First-principles data

gallium nitride (GaN), nearest-neighbor Mn_{Ga}–F_{i} pair, charge +1, spin 1, about Cs symmetry, nucleus: Ga with 4 N at 1.92 to 1.97 Å, 3.22 Å from the atom with the most spin, mean of 2 alike
functional: r2SCAN on HSE06 geometries
remark: may be spin-contaminated
CQ(⁶⁹Ga): 15.5 MHz
net unpaired spin inside the atomic Voronoi polyhedron: 0.006 electrons